{"formula": "the aqueous cleavage of the Si-Sn bond of SiF3-SnH3 (a cluster model of SiGeSn) by HF", "case": "3 further explicit waters, etchant at 1 mol/L, associative path", "xc": "ωB97M-V/SMD//B3LYP-D4", "remark": "this method missed its lab check", "ΔG(separated reactants → reactant complex) at 25 °C [kJ mol⁻¹]": 29.0, "Gibbs free energy of the first transition state (Si-F bond formation and 2 H transfers) relative to the separated reactants at 25 °C [kJ mol⁻¹]": 35.1, "ΔG of the first intermediate (adduct) vs. separated reactants at 25 °C [kJ mol⁻¹]": 5.0, "Gibbs energy of the Si–Sn cleavage transition state (TS2) at 25 °C measured from the reactants at infinite separation [kJ mol⁻¹]": 59.6, "ΔG(separated reactants → Int2) at 25 °C, with the bond cleaved and a new substituent on the central atom [kJ mol⁻¹]": 48.3, "G(Int3) − G(separated reactants) at 25 °C (Int3: bond cleaved, new group on the centre) [kJ mol⁻¹]": 42.9}
{"formula": "hydrolysis of the Si-Si bond in SiH(SiH3)(OH)-SiH3 (a cluster model of silicon) in aqueous solution", "case": "model with 3 extra explicit waters, reacting associatively in pure water", "xc": "ωB97M-V/C-PCM//B3LYP-D4", "remark": "this method missed its lab check", "ΔG(separated reactants → reactant complex) at 25 °C [kJ mol⁻¹]": 15.4, "ΔG of the first intermediate (adduct) vs. separated reactants at 25 °C [kJ mol⁻¹]": 99.2, "relative Gibbs energy of TS2 (Si-Si cleavage, 25 °C, separated reactants = 0) [kJ mol⁻¹]": 110.9, "ΔG(separated reactants → Int2) at 25 °C, with the bond cleaved and a new substituent on the central atom [kJ mol⁻¹]": 91.9, "free energy of the H-transfer transition state TS3 relative to the isolated reactants at 25 °C [kJ mol⁻¹]": 98.4, "Gibbs free energy of the product complex relative to the separated reactants at 25 °C [kJ mol⁻¹]": -82.3}
{"formula": "rupture of the Ge–H bond in GeH(GeH3)F-H (a cluster representing germanium) on reaction with OH⁻ in aqueous medium", "case": "with 3 extra explicit water molecules and 1 M etchant, via an associative route", "xc": "ωB97M-V/C-PCM//B3LYP-D4", "remark": "this method missed its lab check", "ΔG(separated reactants → reactant complex) at 25 °C [kJ mol⁻¹]": 42.4, "ΔG of the first intermediate (adduct) vs. separated reactants at 25 °C [kJ mol⁻¹]": -12.2, "ΔG(separated reactants → Int2) at 25 °C, with the bond cleaved and a new substituent on the central atom [kJ mol⁻¹]": 86.6, "Gibbs free energy of the product complex relative to the separated reactants at 25 °C [kJ mol⁻¹]": -38.5}
{"formula": "aqueous cleavage of the Si-O bond of Si(OH)2-O in the ring Si(OH)2O(Si(OH)2O)3 (a cluster model of SiO2) by HF with H3O⁺", "case": "reactants plus 3 explicit H2O, preformed etchant complex conc. 1 M, associative mechanism", "xc": "ωB97M-V/SMD//B3LYP-D4", "remark": "this method missed its lab check", "ΔG(separated reactants → reactant complex) at 25 °C [kJ mol⁻¹]": 11.9, "ΔG at 25 °C from the separated reactants to the first transition state (Si–F bond formation with hydrogen transfer) [kJ mol⁻¹]": 43.4, "ΔG of the first intermediate (adduct) vs. separated reactants at 25 °C [kJ mol⁻¹]": 21.3, "relative free energy at 25 °C of the adduct formed as the second intermediate, with the sum of the isolated reactants set to zero [kJ mol⁻¹]": 30.3, "free energy of the H-transfer transition state TS3 relative to the isolated reactants at 25 °C [kJ mol⁻¹]": 45.3, "Gibbs energy ΔG at 25 °C of the third intermediate (an adduct) referenced to infinitely separated reactants [kJ mol⁻¹]": 33.8}
{"formula": "aqueous Y-O scission with HCl as the etching species (Y(OH)2(H2O)-OY(OH)2(H2O) cluster for Y2O3)", "case": "route starting with metal binding of the new group, in 1 M pre-associated etchant with 3 extra explicit solvent waters", "xc": "LC-ωPBE-D3(BJ)/SMD//B3LYP-D4", "remark": "this method missed its lab check; includes the metal's uptake of water; the metal may hold too few waters; forms with a further bridge, which can be much lower, were left out", "ΔG(separated reactants → reactant complex) at 25 °C [kJ mol⁻¹]": -131.6, "G_rel of the 1st TS (forming Y–Cl bond, 25 °C, zero at separated reactants) [kJ mol⁻¹]": -109.7, "relative Gibbs energy ΔG of the intermediate (bond uncleaved, incoming non-water group bound to the metal, 25 °C, separated reactants as zero) [kJ mol⁻¹]": -122.8, "Gibbs energy of the Y–O cleavage transition state (TS2) at 25 °C measured from the reactants at infinite separation [kJ mol⁻¹]": -81.0, "Gibbs free energy of the product complex relative to the separated reactants at 25 °C [kJ mol⁻¹]": -88.9}
{"formula": "Si-Ge bond breaking by F⁻(aq) in SiGe modeled as a SiHF2-GeH3 cluster", "case": "with 3 extra explicit water molecules and 1 M etchant, via an associative route", "xc": "PBE0-D3(BJ)/SMD//B3LYP-D4", "remark": "this method missed its lab check", "ΔG(separated reactants → reactant complex) at 25 °C [kJ mol⁻¹]": 45.3, "ΔG of the first intermediate (adduct) vs. separated reactants at 25 °C [kJ mol⁻¹]": -8.5, "relative free energy at 25 °C of the adduct formed as the second intermediate, with the sum of the isolated reactants set to zero [kJ mol⁻¹]": 27.2, "G_rel of the 3rd TS (Si-Ge bond-breaking step, T = 25 °C, zero at isolated reactants) [kJ mol⁻¹]": 39.5, "G(Int3) − G(separated reactants) at 25 °C (Int3: bond cleaved, new group on the centre) [kJ mol⁻¹]": 14.6, "Gibbs free energy of the product complex relative to the separated reactants at 25 °C [kJ mol⁻¹]": -96.7}
{"formula": "aqueous-phase oxidation of SiH3-H at the Si-H bond by the HO2⁻ anion", "case": "3 more waters included explicitly, 1 mol dm⁻³ etchant, oxidation proceeds stepwise", "xc": "DLPNO-CCSD(T)/CBS//B3LYP-D4 plus ωB97M-V/SMD solvation", "remark": "this method missed its lab check", "ΔG(separated reactants → reactant complex) at 25 °C [kJ mol⁻¹]": 13.2, "G_rel of the 1st TS (forming Si–O bond, 25 °C, zero at separated reactants) [kJ mol⁻¹]": 35.7, "free energy ΔG of the reaction intermediate referenced to infinitely separated reactants (adduct, 25 °C) [kJ mol⁻¹]": 22.6, "relative Gibbs energy of TS2 at 25 °C (forming H-O, breaking Si-H and O-O, transferring H, separated reactants = 0) [kJ mol⁻¹]": 69.7, "Gibbs free energy of the product complex relative to the separated reactants at 25 °C [kJ mol⁻¹]": -431.8}
{"formula": "the aqueous cleavage of the Si-H bond of Si(GeH3)(SiH3)(OH)-H (a cluster model of SiGe) by HF", "case": "3 further explicit waters, etchant at 1 mol/L, associative path", "xc": "ωB97M-V/C-PCM//B3LYP-D4", "remark": "this method missed its lab check", "ΔG(separated reactants → reactant complex) at 25 °C [kJ mol⁻¹]": 25.4, "Gibbs free energy of the first transition state (Si-F bond formation and 2 H transfers) relative to the separated reactants at 25 °C [kJ mol⁻¹]": 65.3, "free energy ΔG of the reaction intermediate referenced to infinitely separated reactants (adduct, 25 °C) [kJ mol⁻¹]": 58.0, "free energy of the second transition state (Si–H bond breaking and hydrogen transfer) with respect to the isolated reactants at 25 °C [kJ mol⁻¹]": 74.5, "Gibbs free energy of the product complex relative to the separated reactants at 25 °C [kJ mol⁻¹]": -70.9}
{"formula": "the aqueous oxidation of the Si-Ge bond of SiH2(GeH3)-GeH3 (a cluster model of SiGe) by H2O2 with H3O⁺", "case": "3 further explicit waters, etchant at 1 mol/L, its parts already together, one-step oxidation", "xc": "r2SCAN-D4/SMD//B3LYP-D4", "remark": "this method missed its lab check", "ΔG(separated reactants → reactant complex) at 25 °C [kJ mol⁻¹]": 22.6, "Gibbs energy of the transition state relative to the separated reactants (Si-O forms, Ge-O forms, Si-Ge breaks, O-O breaks and 2 H transfers, 25 °C) [kJ/mol]": 96.8, "Gibbs free energy of the product complex relative to the separated reactants at 25 °C [kJ mol⁻¹]": -403.4}
{"formula": "aqueous oxidation of the Si-Si bond of Si(SiH3)(CH3)(OH)-SiH3 (a cluster model of silicon with carbon) by H2O2", "case": "3 more waters included explicitly, 1 mol dm⁻³ etchant, oxidation proceeds stepwise", "xc": "r2SCAN-D4/SMD//B3LYP-D4", "remark": "this method missed its lab check", "ΔG(separated reactants → reactant complex) at 25 °C [kJ mol⁻¹]": 18.4, "Gibbs free energy of the first transition state (Si-O bond formation and 2 H transfers) relative to the separated reactants at 25 °C [kJ mol⁻¹]": 88.9, "free energy ΔG of the reaction intermediate referenced to infinitely separated reactants (adduct, 25 °C) [kJ mol⁻¹]": 79.3, "G_rel of TS2 (Si–O formation, Si–Si and O–O scission, 2 × H transfer, 25 °C, zero at isolated reactants) [kJ mol⁻¹]": 73.2, "Gibbs free energy of the product complex relative to the separated reactants at 25 °C [kJ mol⁻¹]": -506.8}
{"formula": "NbO(OH)2-NHNbO(OH)2 + H3PO4 reaction in water (Nb–N cleavage, cluster model of an oxidized Nb nitride surface)", "case": "3 additional explicit waters, etchant concentration 1 mol/L, via initial coordination of the entering group to the metal", "xc": "LC-ωPBE-D3(BJ)/SMD//B3LYP-D4", "remark": "this method missed its lab check; includes the metal's uptake of water; the metal may hold too few waters; forms with a further bridge, which can be much lower, were left out", "ΔG(separated reactants → reactant complex) at 25 °C [kJ mol⁻¹]": -44.2, "G_rel of the 1st TS (forming Nb–O bond, 25 °C, zero at separated reactants) [kJ mol⁻¹]": -28.1, "relative Gibbs energy of intermediate 1 (bond intact, new group other than H2O on the metal center, 25 °C, separated reactants = 0) [kJ mol⁻¹]": -46.3, "TS2 free energy referenced to the free reactants (H-transfer step, T = 25 °C) [kJ mol⁻¹]": -48.0, "free energy of intermediate 2, with the bond unbroken and a new non-aqua ligand on the metal centre, relative to the isolated reactants at 25 °C [kJ mol⁻¹]": -96.5, "ΔG(isolated reactants → TS3) at 25 °C with the Nb-O bond forming in TS3 [kJ mol⁻¹]": -75.0}
{"formula": "aqueous cleavage of the Si-O bond of Si(CH3)3-OSi(OH)3 (a cluster model of a silylated oxide or low-k film) by water (helped by NH3)", "case": "explicit solvation by 3 extra waters, 1 molar etchant, direct channel, not via an adduct", "xc": "PBE0-D3(BJ)/SMD//B3LYP-D4", "remark": "this method missed its lab check", "ΔG(separated reactants → reactant complex) at 25 °C [kJ mol⁻¹]": 6.0, "Gibbs energy of the transition state relative to the separated reactants (Si-O forms, Si-O breaks and H transfer, 25 °C) [kJ/mol]": 92.2, "Gibbs free energy of the product complex relative to the separated reactants at 25 °C [kJ mol⁻¹]": 17.4}
{"formula": "Si–Ge bond cleavage in SiH2(GeH3)-GeH3 (a cluster model of SiGe) by NH2O⁻ in aqueous solution", "case": "with 3 extra explicit water molecules and 1 M etchant, via an associative route", "xc": "ωB97M-V/C-PCM//B3LYP-D4", "remark": "this method missed its lab check", "ΔG(separated reactants → reactant complex) at 25 °C [kJ mol⁻¹]": 26.2, "ΔG of the first intermediate (adduct) vs. separated reactants at 25 °C [kJ mol⁻¹]": -5.3, "Gibbs energy of the Si–Ge cleavage transition state (TS2) at 25 °C measured from the reactants at infinite separation [kJ mol⁻¹]": 48.0, "ΔG(separated reactants → Int2) at 25 °C, with the bond cleaved and a new substituent on the central atom [kJ mol⁻¹]": 2.9, "free energy of the third transition state (Si–O bond forming, hydrogen transfer) with respect to the isolated reactants at 25 °C [kJ mol⁻¹]": 24.3, "Gibbs free energy of the product complex relative to the separated reactants at 25 °C [kJ mol⁻¹]": -59.0}
{"formula": "aqueous Ga-Sb scission with HF as the etching species (Ga(OH)2(H2O)-SbH2 cluster for GaSb)", "case": "3 additional explicit waters, etchant concentration 1 mol/L, via initial coordination of the entering group to the metal", "xc": "LC-ωPBE-D3(BJ)/SMD//B3LYP-D4", "remark": "this method missed its lab check; includes the metal's uptake of water; the metal may hold too few waters", "ΔG(separated reactants → reactant complex) at 25 °C [kJ mol⁻¹]": -3.9, "Gibbs energy of the first transition state relative to the separated reactants (Ga-F forms, Ga-O breaks and 3 H transfers, 25 °C) [kJ/mol]": 28.0, "relative Gibbs energy of intermediate 1 (bond intact, new group other than H2O on the metal center, 25 °C, separated reactants = 0) [kJ mol⁻¹]": -29.2, "Gibbs energy of the Ga–Sb cleavage transition state (TS2) at 25 °C measured from the reactants at infinite separation [kJ mol⁻¹]": 80.6, "Gibbs energy of the second intermediate relative to the separated reactants (with the bond broken and a new group other than water on the metal, 25 °C) [kJ/mol]": 73.4, "free energy of the H-transfer transition state TS3 relative to the isolated reactants at 25 °C [kJ mol⁻¹]": 77.6}
{"formula": "oxidation of the Si–Ge bond in the SiGe cluster model Si(OH)3-GeH3 by HO2⁻ in water", "case": "3 more waters included explicitly, 1 mol dm⁻³ etchant, oxidation proceeds stepwise", "xc": "PBE0-D3(BJ)/SMD//B3LYP-D4", "remark": "this method missed its lab check", "ΔG(separated reactants → reactant complex) at 25 °C [kJ mol⁻¹]": -22.3, "G_rel of the 1st TS (forming Si–O bond, 25 °C, zero at separated reactants) [kJ mol⁻¹]": 23.1, "free energy ΔG of the reaction intermediate referenced to infinitely separated reactants (adduct, 25 °C) [kJ mol⁻¹]": 3.7, "G_rel of TS2 (Ge–O formation, Si–Ge and O–O scission, H-transfer, 25 °C, zero at isolated reactants) [kJ mol⁻¹]": 12.4, "Gibbs free energy of the product complex relative to the separated reactants at 25 °C [kJ mol⁻¹]": -453.6}
{"formula": "aqueous cleavage of the Si-O bond of SiF-O at a corner of the cube Si8O12, whose other corners bear H (a cluster model of SiO2) by water", "case": "model with 3 extra explicit waters, reacting associatively in pure water", "xc": "r2SCAN-D4/SMD//B3LYP-D4", "remark": "this method missed its lab check", "ΔG(separated reactants → reactant complex) at 25 °C [kJ mol⁻¹]": 22.8, "G_rel of the 1st TS (forming Si–O bond, 25 °C, zero at separated reactants) [kJ mol⁻¹]": 51.0, "ΔG of the first intermediate (adduct) vs. separated reactants at 25 °C [kJ mol⁻¹]": 14.6, "relative free energy at 25 °C of the adduct formed as the second intermediate, with the sum of the isolated reactants set to zero [kJ mol⁻¹]": 23.7, "free energy of the third transition state (Si-O bond breaking with hydrogen transfer) with respect to the isolated reactants at 25 °C [kJ mol⁻¹]": 55.6, "Gibbs free energy of the product complex relative to the separated reactants at 25 °C [kJ mol⁻¹]": 9.1}
{"formula": "Ge–Si bond cleavage in GeH(OH)2-SiH3 (a cluster model of SiGe) by OH⁻ in aqueous solution", "case": "with 3 extra explicit water molecules and 1 M etchant, via an associative route", "xc": "ωB97M-V/SMD//B3LYP-D4", "remark": "this method missed its lab check", "ΔG(separated reactants → reactant complex) at 25 °C [kJ mol⁻¹]": 17.6, "ΔG at 25 °C from the separated reactants to the first transition state (Ge–O bond formation with hydrogen transfer) [kJ mol⁻¹]": 32.0, "ΔG of the first intermediate (adduct) vs. separated reactants at 25 °C [kJ mol⁻¹]": 22.9, "Gibbs energy of the Ge–Si cleavage transition state (TS2) at 25 °C measured from the reactants at infinite separation [kJ mol⁻¹]": 79.2, "ΔG(separated reactants → Int2) at 25 °C, with the bond cleaved and a new substituent on the central atom [kJ mol⁻¹]": 67.6, "free energy of the H-transfer transition state TS3 relative to the isolated reactants at 25 °C [kJ mol⁻¹]": 78.7}
{"formula": "the aqueous cleavage of the Si-N bond of Si(OH)3-NH2 (a cluster model of silicon nitride) by acetic acid", "case": "3 further explicit waters, etchant at 1 mol/L, associative path", "xc": "LC-ωPBE-D3(BJ)/SMD//B3LYP-D4", "remark": "this method missed its lab check", "ΔG(separated reactants → reactant complex) at 25 °C [kJ mol⁻¹]": 6.3, "G_rel of the 1st TS (forming Si–O bond, 25 °C, zero at separated reactants) [kJ mol⁻¹]": 16.6, "free energy ΔG of the reaction intermediate referenced to infinitely separated reactants (adduct, 25 °C) [kJ mol⁻¹]": -14.6, "Gibbs energy of the Si–N cleavage transition state (TS2) at 25 °C measured from the reactants at infinite separation [kJ mol⁻¹]": 18.8, "Gibbs free energy of the product complex relative to the separated reactants at 25 °C [kJ mol⁻¹]": -13.2}
{"formula": "the aqueous cleavage of the Ge-N bond of Ge(OH)3-NHGeH3 (a cluster model of germanium oxynitride) by HF with H3O⁺", "case": "3 further explicit waters, etchant at 1 mol/L, its parts already together, associative path", "xc": "ωB97M-V/C-PCM//B3LYP-D4", "remark": "this method missed its lab check", "ΔG(separated reactants → reactant complex) at 25 °C [kJ mol⁻¹]": -11.1, "ΔG at 25 °C from the separated reactants to the first transition state (Ge–F bond formation with hydrogen transfer) [kJ mol⁻¹]": -20.1, "free energy ΔG of the reaction intermediate referenced to infinitely separated reactants (adduct, 25 °C) [kJ mol⁻¹]": -44.2, "Gibbs energy of the Ge–N cleavage transition state (TS2) at 25 °C measured from the reactants at infinite separation [kJ mol⁻¹]": 17.5, "Gibbs free energy of the product complex relative to the separated reactants at 25 °C [kJ mol⁻¹]": -62.1}
{"formula": "the aqueous cleavage of the Si-N bond of Si(NHSiH3)2(OH)-NHSiH3 (a cluster model of silicon nitride) by OH⁻", "case": "3 further explicit waters, etchant at 1 mol/L, associative path", "xc": "ωB97M-V/C-PCM//B3LYP-D4", "remark": "this method missed its lab check", "ΔG(separated reactants → reactant complex) at 25 °C [kJ mol⁻¹]": -11.5, "G_rel of the 1st TS (forming Si–O bond, 25 °C, zero at separated reactants) [kJ mol⁻¹]": 43.2, "ΔG of the first intermediate (adduct) vs. separated reactants at 25 °C [kJ mol⁻¹]": 17.8, "TS2 free energy referenced to the free reactants (H-transfer step, T = 25 °C) [kJ mol⁻¹]": 48.0, "relative free energy at 25 °C of the adduct formed as the second intermediate, with the sum of the isolated reactants set to zero [kJ mol⁻¹]": 47.8, "Gibbs free energy of the product complex relative to the separated reactants at 25 °C [kJ mol⁻¹]": -35.4}
{"formula": "Ge–Si bond cleavage in GeH2(SiH3)-SiH3 (a cluster model of SiGe) by NH2O⁻ in aqueous solution", "case": "explicit solvation by 3 extra waters, 1 molar etchant, direct channel, not via an adduct", "xc": "PBE0-D3(BJ)/SMD//B3LYP-D4", "remark": "this method missed its lab check", "ΔG(separated reactants → reactant complex) at 25 °C [kJ mol⁻¹]": 30.9, "relative Gibbs energy ΔG of the intermediate (bond cleaved, incoming group bound to the central atom, 25 °C, separated reactants as zero) [kJ mol⁻¹]": 110.7, "free energy of the second transition state (Ge–O bond formation and hydrogen transfer) with respect to the isolated reactants at 25 °C [kJ mol⁻¹]": 134.3, "Gibbs free energy of the product complex relative to the separated reactants at 25 °C [kJ mol⁻¹]": 45.9}
{"formula": "Si–Ge bond cleavage in Si(GeH3)(OH)2-GeH3 (a cluster model of SiGe) by HF2⁻ in aqueous solution", "case": "with 3 extra explicit water molecules and 1 M etchant, via an associative route", "xc": "ωB97M-V/C-PCM//B3LYP-D4", "remark": "this method missed its lab check", "ΔG(separated reactants → reactant complex) at 25 °C [kJ mol⁻¹]": 12.8, "G_rel of the 1st TS (forming Si–F bond, 25 °C, zero at separated reactants) [kJ mol⁻¹]": 50.4, "ΔG of the first intermediate (adduct) vs. separated reactants at 25 °C [kJ mol⁻¹]": 26.6, "Gibbs energy of the Si–Ge cleavage transition state (TS2) at 25 °C measured from the reactants at infinite separation [kJ mol⁻¹]": 31.9, "ΔG(separated reactants → Int2) at 25 °C, with the bond cleaved and a new substituent on the central atom [kJ mol⁻¹]": 11.7, "free energy of the H-transfer transition state TS3 relative to the isolated reactants at 25 °C [kJ mol⁻¹]": 31.8}
{"formula": "Ge-H hydrolysis of GeH(GeH3)2-H by H2O (Ge cluster model, aqueous)", "case": "in neat water with 2 additional explicit waters, direct route without adduct formation", "xc": "r2SCAN-D4/SMD//B3LYP-D4", "remark": "this method missed its lab check", "ΔG(separated reactants → reactant complex) at 25 °C [kJ mol⁻¹]": 19.3, "G(TS) − ΣG(isolated reactants) at 25 °C for Ge–O formation and Ge–H scission with H transfer [kJ mol⁻¹]": 203.9, "Gibbs free energy of the product complex relative to the separated reactants at 25 °C [kJ mol⁻¹]": 24.8}
{"formula": "H3PO4-promoted aqueous Si–Cl hydrolysis in Si(SiH3)3–Cl (a model cluster for Si after halogen etching)", "case": "with 3 extra explicit water molecules and 1 M etchant, via an associative route", "xc": "ωB97M-V/SMD//B3LYP-D4", "remark": "this method missed its lab check", "ΔG(separated reactants → reactant complex) at 25 °C [kJ mol⁻¹]": 30.8, "G_rel of the 1st TS (forming Si–O bond, 25 °C, zero at separated reactants) [kJ mol⁻¹]": 35.8, "free energy ΔG of the reaction intermediate referenced to infinitely separated reactants (adduct, 25 °C) [kJ mol⁻¹]": 34.2, "relative Gibbs energy of TS2 (Si-Cl cleavage and H transfer, 25 °C, separated reactants = 0) [kJ mol⁻¹]": 35.3, "Gibbs free energy of the product complex relative to the separated reactants at 25 °C [kJ mol⁻¹]": 9.3}